First-principles data

At the PBE, unrelaxed level, MnFeF6 in C2/c shows a mean altermagnetic splitting in PBE of 0.147 eV, a largest altermagnetic splitting in PBE of 0.41 eV and a largest site moment in PBE of 3.73 μB. At the PBE, unrelaxed level, CrVBr4 in C2/c shows a mean altermagnetic splitting in PBE of 0.029 eV, a largest altermagnetic splitting in PBE of 0.15 eV and a largest site moment in PBE of 3.50 μB. At the PBE, unrelaxed level, CeMn2 in Fd-3m shows a mean altermagnetic splitting in PBE of 0.103 eV, a largest altermagnetic splitting in PBE of 0.62 eV, a spin polarisation of a current along its best direction in PBE of 1 % and a largest site moment in PBE of 3.02 μB. According to PBE, unrelaxed, cobalt trifluoride in C2/c has a mean altermagnetic splitting in PBE of 0.041 eV, a largest altermagnetic splitting in PBE of 0.20 eV and a largest site moment in PBE of 2.81 μB. At the PBE, unrelaxed level, Mn5Co3As2 in P42/mmc shows a mean altermagnetic splitting in PBE of 0.045 eV, a largest altermagnetic splitting in PBE of 0.38 eV, a spin polarisation of a current along its best direction in PBE of 7 % and a largest site moment in PBE of 3.34 μB.